MoO3 (100) [Pnma] deposited on DyNiSb (110) [F-43m] by r²SCAN+rVV10 with HSE06 band edges (remark: 4f levels left out) → valence offset (film less substrate) -2.95 eV, conduction offset (film less substrate) -0.175 eV
P63/mmc SrCuAs(10-10) on I4/mmm Rb2HgO2(001) by r²SCAN+rVV10 with HSE06 band edges → valence offset (film less substrate) 2.70 eV, conduction offset (film less substrate) -0.167 eV
GaF3 (10-14) [R-3c] deposited on Xe (110) [Fm-3m] by r²SCAN+rVV10 with HSE06 band edges → valence offset (film less substrate) -5.62 eV, conduction offset (film less substrate) -4.83 eV
Cu2GeSe3 (010) [Cc] deposited on Ge (110) [Fd-3m] by r²SCAN+rVV10 with HSE06 band edges → valence offset (film less substrate) -0.274 eV, conduction offset (film less substrate) -0.461 eV
AgInSe2 (103) [I-42d] deposited on CuScO2 (10-10) [P6_3/mmc] by r²SCAN+rVV10 with HSE06 band edges → valence offset (film less substrate) 0.621 eV, conduction offset (film less substrate) -2.15 eV
MgTe (11-20) [P6_3mc] deposited on LaAlO3 (100) [Pm-3m] by r²SCAN+rVV10 with HSE06 band edges → valence offset (film less substrate) 3.24 eV, conduction offset (film less substrate) 1.49 eV
La2Si2O7 (001) [P2_1/c] deposited on GaAs (100) [F-43m], coincidence cell 2 by r²SCAN+rVV10 with HSE06 band edges → valence offset (film less substrate) -4.03 eV, conduction offset (film less substrate) 1.62 eV
CrSBr (001) [Pmmn] deposited on ZnGa2O4 (110) [Fd-3m] by r²SCAN+rVV10 with HSE06 band edges → valence offset (film less substrate) 1.45 eV, conduction offset (film less substrate) -1.23 eV
ThCl4 (101) [I4_1/amd] deposited on AlTaO4 (001) [Pbcn] by r²SCAN+rVV10 with HSE06 band edges → valence offset (film less substrate) 1.15 eV, conduction offset (film less substrate) 1.24 eV
Fm-3m CaF2(111) on I4/mmm Ca4As2O(001) by r²SCAN+rVV10 with HSE06 band edges → valence offset (film less substrate) -6.32 eV, conduction offset (film less substrate) 1.32 eV
CdCN2 (01-12) [R-3m] deposited on ZrO2 (100) [P4_2/nmc] by r²SCAN+rVV10 with HSE06 band edges → valence offset (film less substrate) 1.51 eV, conduction offset (film less substrate) -0.584 eV
F-43m CdSe(110) on Immm K2PtS2(011) by r²SCAN+rVV10 with HSE06 band edges → valence offset (film less substrate) -0.646 eV, conduction offset (film less substrate) -1.66 eV
WS2 (0001) [P6_3/mmc] deposited on CaSc2O4 (100) [Pnma] by r²SCAN+rVV10 with HSE06 band edges → valence offset (film less substrate) 0.352 eV, conduction offset (film less substrate) -3.34 eV
RhF3 (10-14) [R-3c] deposited on AlF3 (10-14) [R-3c] by r²SCAN+rVV10 with HSE06 band edges → valence offset (film less substrate) 2.95 eV, conduction offset (film less substrate) -4.59 eV
Ta2O5 (100) [C2/c] deposited on CuBSe2 (103) [I-42d] by r²SCAN+rVV10 with HSE06 band edges → valence offset (film less substrate) -3.42 eV, conduction offset (film less substrate) -1.08 eV
Bi2TeO6 (010) [Cmce] deposited on ZnAl2Se4 (100) [I-4], coincidence cell 2 by r²SCAN+rVV10 with HSE06 band edges → valence offset (film less substrate) -1.27 eV, conduction offset (film less substrate) -1.53 eV
Al2O3 (0001) [R-3c] deposited on SnO2 (100) [P4_2/mnm] by r²SCAN+rVV10 with HSE06 band edges → valence offset (film less substrate) 1.66 eV, conduction offset (film less substrate) 7.00 eV
B6As (10-11) [R-3m] deposited on RbO (011) [Immm] by r²SCAN+rVV10 with HSE06 band edges → valence offset (film less substrate) -1.22 eV, conduction offset (film less substrate) -1.33 eV
Rb2Se (110) [Fm-3m] deposited on CuInS2 (110) [I-42d] by r²SCAN+rVV10 with HSE06 band edges → valence offset (film less substrate) -0.638 eV, conduction offset (film less substrate) 0.804 eV
Ga2O3 (0001) [R-3c] deposited on HfSe2 (0001) [P-3m1] by r²SCAN+rVV10 with HSE06 band edges → valence offset (film less substrate) -1.38 eV, conduction offset (film less substrate) 2.26 eV
Cmcm Ta3N5(110) on I41/amd ZrSiO4(110) by r²SCAN+rVV10 with HSE06 band edges → valence offset (film less substrate) 2.87 eV, conduction offset (film less substrate) -1.38 eV
KYS2 (10-14) [R-3m] deposited on SiC (110) [F-43m] by r²SCAN+rVV10 with HSE06 band edges → valence offset (film less substrate) -0.799 eV, conduction offset (film less substrate) 0.229 eV
Fm-3m Mg2Sn(111) on P63/mmc MoTe2(0001) by r²SCAN+rVV10 with HSE06 band edges → valence offset (film less substrate) 1.24 eV, conduction offset (film less substrate) 0.0688 eV
BaI2 (100) [Pnma] deposited on Si (100) [Fd-3m] by r²SCAN+rVV10 with HSE06 band edges → valence offset (film less substrate) -2.03 eV, conduction offset (film less substrate) 0.755 eV
GeTe (100) [Fm-3m] deposited on SrS (100) [Fm-3m] by r²SCAN+rVV10 with HSE06 band edges → valence offset (film less substrate) 2.03 eV, conduction offset (film less substrate) -1.10 eV
Na3P (10-10) [P6_3/mmc] deposited on Si (111) [Fd-3m] by r²SCAN+rVV10 with HSE06 band edges → valence offset (film less substrate) -0.228 eV, conduction offset (film less substrate) -0.186 eV
CaSe (100) [Fm-3m] deposited on ZnFe2O4 (100) [Fd-3m] by r²SCAN+rVV10 with HSE06 band edges → valence offset (film less substrate) 0.963 eV, conduction offset (film less substrate) 0.922 eV
SiC (110) [F-43m] deposited on MgF2 (110) [P4_2/mnm] by r²SCAN+rVV10 with HSE06 band edges → valence offset (film less substrate) 5.64 eV, conduction offset (film less substrate) -1.77 eV
As2Te3 (001) [C2/m] deposited on BiVO4 (110) [C2/c] by r²SCAN+rVV10 with HSE06 band edges → valence offset (film less substrate) 2.26 eV, conduction offset (film less substrate) -0.209 eV
Pm-3m KNiF3(110) on F-43m InP(110), fit 2 by r²SCAN+rVV10 with HSE06 band edges → valence offset (film less substrate) -3.88 eV, conduction offset (film less substrate) 0.979 eV
MoO3 (100) [Pnma] deposited on Zn3Mo2O9 (001) [P2_1/m] by r²SCAN+rVV10 with HSE06 band edges → valence offset (film less substrate) -2.01 eV, conduction offset (film less substrate) -3.21 eV
Bi12SiO20 (100) [I23] deposited on TaON (100) [P2_1/c] by r²SCAN+rVV10 with HSE06 band edges → valence offset (film less substrate) -0.255 eV, conduction offset (film less substrate) 0.0381 eV